Simulation summary

magnesium tantalum titanium nitride (Mg4Ta3TiN8) (R-3m), neutral missing nitrogen atom (next to 3 Mg, 2 Ta and 1 Ti), supercell of 32 atoms
functional: r2SCAN
mean outward shift of the defect site's first shell of neighbours: 0.037 Å
largest shift of a host atom: 0.051 Å

Sr3Mg2Cd2La intermetallic (I4mm)
functional: vdW-DF-cx
density of states within about 0.4 eV of the Fermi level: 0.849 states/eV per atom

yttrium scandium zirconium antimonide (YSc2ZrSb2) (I4mm), neutral missing yttrium atom, pure-element reservoirs, 30-atom supercell
functional: PET-OMat-S (machine-learned potential)
defect formation energy: 2.5 eV

InSiTe3 (P-31m), copper substitutional on indium, substitution level 1/6
functional: vdW-DF
calculated gap between filled and empty levels: 0.000 eV